Calculated properties

Crystal & Case & Functional & Remark & Aluminum 2p3/2 core-electron binding energy shift (ΔCEBE) from the same level in the substrate [eV] & Al 2p3/2 CLS in the initial-state approximation, relative to the substrate peak [eV] & Al 2p3/2 final-state shift vs. the substrate line [eV] \\
\hline
chlorinated α-Al2O3(0001), with 5.1 terminal Cl and 5.1 bridging OH per nm² & surface Al atom (bonded to 5 O; 4.1 Å below the adsorbate-free surface's top heavy atom) beside the adsorbed product of the step O-H* + SiH(NMe2)3 → O-SiH(NMe2)2* + HNMe2, coverage 0.73 per nm² & r2SCAN ΔSCF on r2SCAN+rVV10 geometries & its lab check passed, but had no case like this; the product may have lower forms & 0.13 & 0.07 & 0.06 \\